{"compound": "orthorhombic AuGe₃Te₄", "space_group": "Amm2", "system": "Au-197 Mossbauer data", "method": "r2SCAN+rVV10", "gold quadrupole splitting Δ [mm/s]": 0.27, "Vzz at the Au nucleus [×10²¹ V/m²]": 2.46, "η of the EFG at Au": 0.33}
{"compound": "Sc2IrPd", "space_group": "P4/mmm", "method": "DFT-r2SCAN", "Ir NQCC (absolute value) [MHz]": 105, "max. NQR freq. (Ir) [MHz]": 52.5, "Vzz at the Pd nucleus [×10²¹ V/m²]": 0.35, "Pd NQCC (absolute value) [MHz]": 5.61, "max. NQR freq. (Pd) [MHz]": 1.68}
{"compound": "cubic Ba₂ScIrO₆", "space_group": "Fm-3m", "method": "DFT-r2SCAN", "spin wave stiffness D [meV Å²]": 329, "exchange stiffness constant Aex [pJ/m]": 2.0}
{"compound": "tetragonal Ag₂AlBS₄", "space_group": "I-4", "method": "DFT-r2SCAN", "one-dimensional rms displacement of Ag atoms at 298 K [Å]": 0.151, "one-dimensional rms displacement of Al atoms at 298 K [Å]": 0.093, "one-dimensional rms displacement of B atoms at 298 K [Å]": 0.092, "one-dimensional rms displacement of S atoms at 298 K [Å]": 0.100}
{"compound": "orthorhombic lanthanum tritelluride (LaTe₃)", "space_group": "Cmcm", "method": "r2SCAN+rVV10", "fraction of daylight transmitted by a 10-nm-thick film [%]": 57}
{"compound": "tetragonal La₂RuAu", "space_group": "P4/mmm", "system": "Au-197 Mossbauer data", "method": "DFT-r2SCAN", "gold quadrupole splitting Δ [mm/s]": -0.01}
{"compound": "tetragonal Au₂Al₂Bi", "space_group": "I4/mmm", "method": "DFT-r2SCAN", "Vzz at the Au nucleus [×10²¹ V/m²]": -14.7, "η of the EFG at Au": 0.00, "Au NQCC (absolute value) [MHz]": 194, "max. NQR freq. (Au) [MHz]": 97.2}
{"compound": "monoclinic Sr₄InGe", "space_group": "C2/c", "method": "DFT-r2SCAN", "Vzz at the In nucleus [×10²¹ V/m²]": 13.0, "η of the EFG at In": 0.96, "In NQCC (absolute value) [MHz]": 243, "max. NQR freq. (In) [MHz]": 37.3, "Vzz at the Ge nucleus [×10²¹ V/m²]": 18.0, "η of the EFG at Ge": 0.01}
{"compound": "a-BaO–WS₂ monolayer interface", "method": "DFT-r2SCAN", "remark": "a learned potential made the glass; this method failed its lab check", "density ρ of the insulating film [g/cm3]": 5.281, "high-frequency dielectric constant of the insulator": 3.736}
{"compound": "tetragonal CrAuAl₂", "space_group": "P4/mmm", "method": "r2SCAN + SOC", "Cr orbital moment for magnetization along the c axis [μB]": -0.001, "chromium orbital moment m_orb for S ∥ a [μB]": 0.004}
{"compound": "Ni9AlGe2", "space_group": "P4/mmm", "method": "r2SCAN + SOC", "anisotropy constant K [MJ/m³]": 0.098, "magnetic anisotropy energy (MAE) [meV per magnetic atom]": 0.016}
{"compound": "orthorhombic Sc₃IrB₇", "space_group": "Cmcm", "system": "Ir-193 Mossbauer data", "method": "DFT-r2SCAN", "iridium quadrupole splitting Δ [mm/s]": 0.46, "Vzz at the Ir nucleus [×10²¹ V/m²]": 2.80, "η of the EFG at Ir": 0.64}
{"compound": "enstatite (magnesium metasilicate)", "system": "hole transport", "method": "DFT-HSE06", "remark": "The holes are so heavy that they may hop rather than move in bands, which the calculation assumes", "thermopower S with 1e+18 carriers/cm³ at 300 K [uV/K]": 724, "thermopower S with 1e+19 carriers/cm³ at 300 K [uV/K]": 526, "thermopower S with 1e+20 carriers/cm³ at 300 K [uV/K]": 328, "thermopower S with 1e+21 carriers/cm³ at 300 K [uV/K]": 133}
{"compound": "CaCoO(AsO4)", "space_group": "P212121", "method": "r2SCAN+U", "highest spin moment in any atom-centred sphere [μB]": 2.82, "avg. spin splitting (VBM − 1 eV to VBM) [eV]": 0.011, "mean spin splitting ⟨ΔEs⟩ of the empty bands (lowest 1 eV) [eV]": 0.002, "altermagnetic stabilisation energy, min E_other − min EAM [meV per magnetic atom]": 4.8}
{"compound": "Ac3Ga6O14", "space_group": "P321", "method": "DFT-HSE06", "theoretical band gap Eg [eV]": 0.16}
{"compound": "cubic MnRu", "space_group": "Pm-3m", "method": "DFT-r2SCAN", "TC [K]": 384, "molecular-field ordering temperature [K]": 524, "ΘCW [K]": 524, "spin wave stiffness D [meV Å²]": 252, "exchange stiffness constant Aex [pJ/m]": 12}
{"compound": "a-Sr₀.₉Si₀.₁O₁.₁–GaN interface", "method": "r2SCAN with hybrid band edges", "remark": "a learned potential made the glass; this method missed its lab check", "valence-edge offset (barrier for holes from GaN into Sr₀.₉Si₀.₁O₁.₁) [eV]": 0.018}
{"compound": "glassy silicon lanthanum potassium oxide (La/(Si+La+K) = 0.13, K/(Si+La+K) = 0.1)", "method": "r2SCAN+U with HSE06's shift", "remark": "a learned potential made the glass", "theoretical Eg (Tauc) [eV]": 6.654, "n at 633 nm": 1.545}
{"compound": "tetragonal TaRhPtCu", "space_group": "I-4m2", "method": "DFT-r2SCAN", "Vzz at the Rh nucleus [×10²¹ V/m²]": 1.31}
{"compound": "hexagonal AuGaO₂", "space_group": "P6₃/mmc", "method": "DFT-r2SCAN", "Vzz at the Au nucleus [×10²¹ V/m²]": -17.1, "η of the EFG at Au": 0.00, "Au NQCC (absolute value) [MHz]": 226, "max. NQR freq. (Au) [MHz]": 113}
{"compound": "tetragonal Y₂AuSb₄", "space_group": "P-4m2", "method": "r2SCAN+rVV10", "Vzz at the Au nucleus [×10²¹ V/m²]": 5.72, "η of the EFG at Au": 0.00, "Au NQCC (absolute value) [MHz]": 75.6, "max. NQR freq. (Au) [MHz]": 37.8}
{"compound": "rhombohedral Rh₃IrB₃", "space_group": "R-3", "system": "Ir-193 Mossbauer data", "method": "DFT-r2SCAN", "iridium quadrupole splitting Δ [mm/s]": -0.12, "Vzz at the Ir nucleus [×10²¹ V/m²]": -0.81, "η of the EFG at Ir": 0.00}
{"compound": "hexagonal BaHfSi₃O₉", "space_group": "P-6c2", "system": "v_Si⁰ defect, Si-rich limit", "method": "DFT-r2SCAN", "formation energy of the unrelaxed defect [eV]": 16.46, "change in total magnetization [μB]": 2}
{"compound": "orthorhombic lithium hydrogen selenite (LiHSeO₃)", "space_group": "P2₁2₁2₁", "method": "DFT-r2SCAN", "rms displacement u_rms of Se along [100] at T = 298 K [Å]": 0.119, "root-mean-square displacement of selenium atoms along b at 298 K [Å]": 0.124, "Se c-axis RMS displacement at 298 K [Å]": 0.117, "rms displacement u_rms of O along [100] at T = 298 K [Å]": 0.152, "root-mean-square displacement of oxygen atoms along b at 298 K [Å]": 0.144, "O c-axis RMS displacement at 298 K [Å]": 0.150}